Cu₂GeMn (space group P4/mmm) by r2SCAN => Cu 3d electron count per atom (filled states) 9.7, band center ε_3d − E_F of occupied Cu states -3.39 eV, Mn 3d electron count per atom (filled states) 5.7, band center ε_3d − E_F of occupied Mn states -3.02 eV, Ge 4s electron count per atom (filled states) 1.6, band center ε_4s − E_F of occupied Ge states -9.21 eV
Al₂CuY₃ (space group P4/mmm) by r2SCAN => Y 4d electron count per atom (filled states) 2.2, band center ε_4d − E_F of occupied Y states -1.96 eV, Cu 3d electron count per atom (filled states) 9.7, band center ε_3d − E_F of occupied Cu states -3.12 eV, Al 3p electron count per atom (filled states) 2.3, band center ε_3p − E_F of occupied Al states -2.00 eV
C28H24N6NiO4S4 (space group P-1) by r2SCAN+rVV10 => N 2p electron count per atom (filled states) 3.2, band center ε_2p − E_VBM of occupied N states -5.43 eV, H 1s electron count per atom (filled states) 0.6, band center ε_1s − E_VBM of occupied H states -7.40 eV, Ni 3d electron count per atom (filled states) 8.7, band center ε_3d − E_VBM of occupied Ni states -1.93 eV
As₄Ba₁₀O₃ (space group I4/mmm) by r2SCAN+rVV10 => Ba 5p electron count per atom (filled states) 5.9, band center ε_5p − E_F of occupied Ba states -14.69 eV, As 4s electron count per atom (filled states) 1.8, band center ε_4s − E_F of occupied As states -10.46 eV, As 4p electron count per atom (filled states) 4.8, band center ε_4p − E_F of occupied As states -2.50 eV
Ca2Ag4Al5 (space group Immm) by r2SCAN => Ag 4d electron count per atom (filled states) 9.8, band center ε_4d − E_F of occupied Ag states -5.60 eV, Al 3p electron count per atom (filled states) 2.7, band center ε_3p − E_F of occupied Al states -2.88 eV
MgNb₂Rh₃ (space group P4/mmm) by r2SCAN => Nb 4d electron count per atom (filled states) 4.1, band center ε_4d − E_F of occupied Nb states -2.69 eV, Rh 4d electron count per atom (filled states) 8.4, band center ε_4d − E_F of occupied Rh states -2.88 eV
Be₂Cl₆Co (space group C2/c) by r2SCAN+U => Co 3d electron count per atom (filled states) 7.2, band center ε_3d − E_VBM of occupied Co states -2.87 eV, Cl 3p electron count per atom (filled states) 5.4, band center ε_3p − E_VBM of occupied Cl states -1.96 eV
MgRh2Ga3 (space group Cmmm) by r2SCAN => Rh 4d electron count per atom (filled states) 8.5, band center ε_4d − E_F of occupied Rh states -3.20 eV, Ga 4s electron count per atom (filled states) 1.1, band center ε_4s − E_F of occupied Ga states -7.22 eV, Ga 4p electron count per atom (filled states) 2.1, band center ε_4p − E_F of occupied Ga states -3.94 eV